Task: estimate the DFT-r2SCAN result for C solute at the bcc W Σ7 (321)[-111] STGB (interstitial, 2.66 solute atoms/nm²).
Answer: minimum C–W separation 2.12 Å, net atomic charge of the C solute from Bader analysis -1.53 e and expansion normal to the boundary relative to the clean boundary 0.07 Å